First-principles data

## orthorhombic ZnPd2AuO6 (zinc palladium gold oxide) (Cmmm)
r2SCAN results
formation enthalpy: -0.6 eV atom⁻¹

## tetragonal La2HgO2S2 (P42/nmc)
HSE06 results
formation enthalpy: -2.4 eV atom⁻¹

## trigonal Li2SiN2 (P-3m1)
HSE06 results
formation enthalpy: -0.7 eV atom⁻¹

## wurtzite-derived beta-CuGaO2
r²SCAN+rVV10 results
formation enthalpy: -1.4 eV atom⁻¹

## trigonal Ag2CeBr6 (silver cerium bromide) (P-31m)
r²SCAN+rVV10 results
formation enthalpy: -1.2 eV atom⁻¹

## orthorhombic K2NiTe (potassium nickel telluride) (Amm2), spin polarization neglected
r²SCAN+rVV10 results
formation enthalpy: -0.5 eV atom⁻¹

## orthorhombic PbTiO3 (lead titanium oxide) (Cmcm)
HSE06 results
formation enthalpy: -2.2 eV atom⁻¹
observed: PbTiO3 (tetragonal, P4mm): formation enthalpy -1145.2 kJ/mol (298 K)

## BaAg2Bi2 (Cmmm)
r2SCAN results
formation enthalpy: -0.4 eV atom⁻¹